Simulation summary

Calculations on a neutral O interstitial defect in NaAg2BiBr6 in No. 146 (30-atom cell, chemical potentials of the pure elements) with LDA (remark: doubtful: it includes the strain energy of another functional's geometry) yield an E_form of -0.30 eV. Calculations on a neutral vacant S site in Na2Nb2Se3S in No. 156 (32-atom cell, chemical potentials of the pure elements) with SevenNet-l3i5 (machine-learned potential) yield an E_form of 3.70 eV.